## ordered Ba₀.₅Ca₀.₅HfO₃ in Imm2, orthorhombic
PBE results
CBM effective mass: 0.83 mₑ

## Sn3Si5 in P-43m
B3LYP results
theoretical energy gap: 1.66 eV